Calculated properties

We ran PET-OMAD-S (machine-learned potential) on WMo3Te3S2Se3 (space group #6) (remark: doubtful: it includes the strain energy of another functional's geometry) and found that its ΔH_mix relative to WMo3S5Se3 (Pm) and WMo3Te5Se3 (Pm) is 15.59 meV/atom.